DFT results

## Hf3Te2Se [R32]
DFT-HSE06 results
second-order elastic constant C44: 115.5 GPa
Hill-averaged Poisson ratio: 0.257
longitudinal wave velocity of the polycrystalline aggregate: 4.351 km s⁻¹
vt (polycrystal): 2.489 km s⁻¹
Debye temperature from elastic constants: 294.1 K

## TaCr [Pm-3m]
DFT (LDA) results
second-order elastic constant C44: 51.10 GPa
Hill-averaged Poisson ratio: 0.365
longitudinal wave velocity of the polycrystalline aggregate: 5.027 km s⁻¹
vt (polycrystal): 2.316 km s⁻¹
Debye temperature from elastic constants: 322.4 K

## LuScTa2O8 [I-4m2]
DFT-PBEsol results
second-order elastic constant C44: -133.7 GPa

## Ti3ZnGa3Ge2 [P-62m]
MACE-MPA-0 (machine-learned potential) results
second-order elastic constant C44: 47.82 GPa
Hill-averaged Poisson ratio: 0.379
longitudinal wave velocity of the polycrystalline aggregate: 4.916 km s⁻¹
vt (polycrystal): 2.172 km s⁻¹
Debye temperature from elastic constants: 290.2 K

## Hf3Cu2Zn [P4/mmm]
PET-OMat-S (machine-learned potential) results
second-order elastic constant C44: 53.30 GPa
Hill-averaged Poisson ratio: 0.377
longitudinal wave velocity of the polycrystalline aggregate: 3.731 km s⁻¹
vt (polycrystal): 1.659 km s⁻¹
Debye temperature from elastic constants: 215.6 K